Simulation summary

the gas-phase oxidative addition WCp2 + CH3OH → WH(CH3O)Cp2 / PW6B95-D3(BJ)//ωB97X-D3(BJ) (remark: the same calculation in ωB97M-V missed its lab check on activation energies; strong spin-orbit coupling is left out) / enthalpy of the singlet transition state relative to the separated reactants at 298 K: 7.7 kJ/mol
gas-phase reaction TeH(hmds) → Te + SiMe3(NHSiMe3), hmds: bis(trimethylsilyl)amido / CCSD(T)//PBE0-D3(BJ) (remark: not checked against measurements; the products need a change of spin) / one-step enthalpy of the transition state relative to the reactants at 298 K: 135.0 kJ/mol
gas-phase reaction InH2(NMe2) → InH + HNMe2 / ωB97M(2)//PBE0-D3(BJ) (remark: not checked against measurements) / one-step enthalpy of the transition state relative to the reactants at 298 K: 203.7 kJ/mol
gas-phase reaction cyclo[C(CH2CH3)(SiCl3)CHCHCHCH] → cyclo[C(CHCH3)CHCHCHCH] + SiHCl3 / ωB97M(2)//PBE0-D3(BJ) (remark: the same calculation in ωB97M-V missed its lab check on main-group barriers) / Eyring activation enthalpy at 298 K (single step): 318.6 kJ/mol